Crystal, Symmetry, System, Functional, Remark, Result
an O vacancy near the interface of amorphous HfO2 on amorphous In3GaZn2O8, -, "0.0 Å into the amorphous HfO2 from interface 2, total charge 0, reaction: the O vacancy + H2 → 2 H on its cations", r²SCAN+rVV10, one path at one site in one model; may include a change elsewhere in the stack; an end point may not be fully relaxed; not checked against measurements, barrier height for the reverse reaction 0.67 eV
low-density a-InGaZnO4 (ρ = 4.75 g/cm³), -, "O atom (neighbours Ga at 1.85 Å (which has 4 O), Zn at 1.96 Å (4 O), In at 2.04 Å (5 O)), pristine structure from quench run 4, 1 eV line broadening, absolute energy scale set by the measured peak of ZnO", r²SCAN with a full core hole, such values missed their lab check; a learned potential made the glass, "O K-edge XANES onset energy at σ = 0.25 Mb 531.48 eV; O K-edge absorption centroid position in the 528–548 eV window 538.38 eV; 1st peak energy in O K-XANES (of 2 peaks) 535.2 eV; E_peak (O K-edge XAS, 2nd of 2 peaks) 539.3 eV"
"aqueous conversion of [Ta(C4H4O6)(OH)3(H2O)] (distorted octahedral, singlet, ligand bound by 1 alcohol O and 1 carboxyl O, protonated at alcohol O and carboxyl O) to [Ta(C4H3O6)(OH)2(H2O)] (octahedral, singlet, ligand bound by 1 alcohol O and 2 carboxyl O, protonated at alcohol O)", -, "balanced by liquid water; ligand, in any protonation state: L-tartrate", PBE0-D3(BJ)/SMD//B3LYP-D4 with no outer waters, not checked against measurements, ΔG° at 25 °C 36.7 kJ/mol
decomposition of surface-bound CH3CHCHCH2 to surface-bound CH2CHCHCH2 and hydrogen adatom on Rh(111), -, -, r²SCAN+rVV10//rev-vdW-DF2, the same calculation in rev-vdW-DF2 missed its lab check; the slab's lower magnetic state isn't used, activation energy from the adsorbed reactant 0.49 eV
"amorphous Si3N4 film surface with NH2 and NH site densities of 4.3 and 4.3 nm⁻², respectively", -, "bis(ethylcyclopentadienyl)ruthenium adsorbed on a full inhibitor layer of benzoic acid (bound by PhCOOH + NH2* → C7H5O2* + NH3; 4.3 per nm²), supercell area 1.16 nm², p_gas = 10 Pa", transition-state theory on r²SCAN+rVV10, not checked against measurements; one patch of a glass that a learned potential made; the slab has a lower form; with estimated vibrations, "base-10 logarithm of the equilibrium fractional coverage of the intact adsorbate at 250 °C, without reactions -8.4"
"SiH2(NEt2)2 adsorbed on Mo(110), with half a layer of O in threefold hollows (2×1)", -, "molecular adsorption, coverage 0.55 nm⁻²", r²SCAN+rVV10, "at best metastable, as a reacted form is lower in r2SCAN+rVV10", "surface distortion energy 0.09 eV; adsorbate preparation energy 0.50 eV; interaction term of the adsorption energy, with adsorbate and surface in their deformed geometries -2.05 eV; nonlocal dispersion contribution to the adsorption energy -0.84 eV"
bare TiSi2(001) in the C54 phase, -, "HfCl4 adsorbed on a full inhibitor layer of acetylacetone (enol) (bound by Hacac → C5H7O2* + H*; 2.6 per nm²), supercell area 1.57 nm², p_gas = 10 Pa", transition-state theory on rev-vdW-DF2//r²SCAN+rVV10, not checked against measurements; the slab has a lower form; with estimated vibrations, "base-10 logarithm of the equilibrium fractional coverage of the intact adsorbate at 250 °C, without reactions -10.7"
the first transition state in the aqueous cleavage of the Si-Si bond of Si(SiH3)F2-SiH3 (a cluster model of silicon) by HF with acetic acid, -, "3 further explicit waters, etchant at 1 mol/L, its parts already together, associative path; at this point: Si-F forms and 2 H transfers", ωB97M-V/SMD//B3LYP-D4, -, Si-Si Wiberg bond order (bond to the leaving group) 0.94; IAO-derived charge of the silicon center 1.15 e; IAO atomic charge on the departing Si atom 0.36 e; Wiberg bond order (WBO) of the forming silicon–fluorine bond 0.16
an isolated pair of neutral Si and Hf atoms, -, "lowest electronic state found, classical scattering by the repulsive part of the potential, by centre-of-mass energy", scalar-relativistic CCSD(T), "not checked against measurements; less sure, as one determinant describes the pair poorly", diffusion cross-section Q⁽¹⁾ at E = 100 eV 3.96 Å²; diffusion cross-section Q⁽¹⁾ at E = 300 eV 2.41 Å²; diffusion cross-section Q⁽¹⁾ at E = 1000 eV 1.23 Å²
the gas-phase dissociative ionization e⁻ + YCl2(NHMe) → YCl(NHMe)⁺ + Cl + 2 e⁻, -, -, CCSD(T)//ωB97X-D3(BJ), not checked against measurements, 0 K thermochemical threshold energy 11.33 eV
"amorphous multicomponent oxide with In, Ga and Zn cations in a mole ratio of 2:2:1", -, "14 Zn atoms, defect-free quenched configuration #5", r²SCAN with semicore states, such values missed their lab check; a learned potential made the glass, mean absolute ⁶⁷Zn quadrupolar coupling constant C_Q over all sites 18.1 MHz; magnitude of the ⁶⁷Zn quadrupole coupling constant C_Q averaged over the 12 atoms with 4 O nearest neighbors 18.9 MHz
polar o-Hf0.5Zr0.5O2 with 6.25% of the cations replaced by Sr and 3.12% of the O sites left vacant as compensation, -, "(111) film with ε_xx = ε_yy = 0% in the film plane, one quasirandom Hf15Zr15Sr2O62 supercell, monodomain, index 1 for the long axis, index 3 for the polarization direction relative to fluorite", r²SCAN+rVV10, -, e33^clamped-ion 0.54 C/m²; internal-strain contribution to the piezoelectric constant e33 -2.01 C/m²; C33 at fixed internal atomic coordinates 413 GPa
gas-phase dissociative ionization e⁻ + Ir(CO)(CNMe) → Ir(CNMe) + CO⁺ + 2 e⁻, -, CNMe: methyl isocyanide, ωB97M-V//ωB97X-D3(BJ), not checked against measurements, 0 K thermochemical threshold energy 16.45 eV
"slab model of the tetragonal Hf0.5Zr0.5O2 (112) surface (P42/nmc, free-standing, 8 cation layers)", -, "indices in the a, b, c = 3.6, 3.6, 5.2 Å setting, Hf/Zr alternating plane by plane, after adsorption of 2 H2O per side per 37 Å² cell", r²SCAN+rVV10, not checked against measurements; it may have no barrier to the lower form; sensitive to the arrangement of H; only metastable; the k-mesh can miss a band edge, depth of the bulk conduction band minimum below the mean vacuum level of the two faces 2.32 eV
the reactant complex of the gas-phase ligand exchange BBr3 + SiH3N(CH3)2 → BBr2N(CH3)2 + SiH3Br, -, singlet, ωB97M-V//ωB97X-D3(BJ), not checked against measurements, ΔH(298 K) relative to separated reactants -116.9 kJ/mol
"Al-terminated C15 Al2Y(111) with a flat, clean surface", -, "as-cut d_12 = 1.70 Å, second layer (Y), 1x1 surface unit cell", LAK + Boltzmann transport, the same calculation in r2SCAN missed its lab check on pure metals, "fraction of drift momentum lost in surface scattering, 1 - p (0 if specular) 0.520; (ρ − ρ_bulk)·d per surface of a thick film 17.25 μΩ cm nm; unrelaxed 1 − p, with p the Fuchs specularity parameter (0 for specular reflection) 0.527; resistivity size-effect coefficient per surface, Δρ × t, thick-film limit, diffuse limit (p = 0) 33.17 μΩ cm nm"
"elementary step cyclo[C(CH2CH3)(SiI)CHCHCHCH]* → C5H4Et* + SiI* on IrSi(011) (Si termination, cell axes b < a < c)", -, -, harmonic transition-state theory on RPBE//rev-vdW-DF2, -, "200 °C forward rate constant, log10(k/s⁻¹) 3.8; 300 °C forward rate constant, log10(k/s⁻¹) 5.4; 400 °C forward rate constant, log10(k/s⁻¹) 6.6"
Hf-site Al in an o-phase Hf0.5Zr0.5O2 capacitor with W(001) top and bottom electrodes, -, "in orthorhombic Hf0.5Zr0.5O2, 3.1 Å from the outermost electrode plane at interface 1, site coordinated by 6 O, areal density 7.5×10¹³ cm⁻²", r²SCAN, one site in one model, Bader electron transfer from the defect to the electrode -0.38; nearest-neighbour distance of the Al atom (Al–O) 1.72 Å; Bader charge of the Al atom 2.58 e
"substrate-free HfO2 film 6 cation layers thick, cut parallel to the (001) plane of the monoclinic P21/c crystal", -, surface loading of 3 H2O for every 26 Å² of each face, r²SCAN+rVV10, not checked against measurements, surface stress f along the 5.09 Å cell axis (f > 0 for tension) -1.07 N/m; tension-positive surface stress at right angles to the cell's 5.09 Å side 0.90 N/m; shear surface stress along the 5.09 Å cell edge (absolute value) 0.11 N/m
the gas-phase reaction CH3CHCCCH2 → CH2CHCCCH2 + H, -, -, a collision-limit estimate on ωB97M(2)//PBE0-D3(BJ) with Lindemann falloff, not checked against measurements, "upper bound on the rate constant as log10(k/s⁻¹), 300 °C, 100 Pa N2 -12.9"
Si, -, "vacancy–H defect pair (V_{Si}–H_{i}), charge -1, spin 1, about C3v symmetry, nucleus: Si with 4 Si at 2.36 to 2.37 Å, 3.98 Å from the atom with the most spin, mean of 6 alike", DD-PBE0 on HSE06 geometries, the ground state is unsure; the isotropic part lacks core polarization, Fermi-contact hyperfine coupling a for silicon-29 -11.8 MHz; ²⁹Si dipolar hyperfine coupling T (A∥ = a_iso + 2T) -1.97 MHz
polar o-HfO2 with 3.12% of the cations replaced by Pb and 1.56% of the O sites left vacant as compensation, -, "no applied stress, one SQS realization with cell contents Hf31PbO63", DFT-LDA, -, "average clamped static dielectric constant 21.6; static dielectric constant along the long a axis at fixed strain 19.6; low-frequency dielectric constant along [010], clamped cell 23.2; κ along the polar axis c (static, fixed strain) 22.1"
Zr2Si, "I4/mcm, no. 140", -, RPBE, not checked against measurements, "total Fermi surface area, summed over both spins 16.6 Å⁻²; Fermi velocity averaged over the Fermi surface 4.56 ×10⁵ m/s; density of states at the Fermi level 0.516 states/(eV atom)"
Ge, -, "C interstitial, at the measured lattice, charge 0, atom: C with 3 Ge at 1.85 to 1.92 Å, part of the defect", r²SCAN ΔSCF, such values missed their lab check; the ground state's spin is unsure; one k-point can split like atoms by about 0.3 eV, ΔE_B(C 1s) relative to C_Ge (q = 0) -2.13 eV; initial-state contribution to the C 1s core-level shift relative to substitutional C on the Ge site in charge state 0 -2.18 eV; core-hole screening contribution to the C 1s binding-energy shift with respect to substitutional C_Ge with charge 0 0.05 eV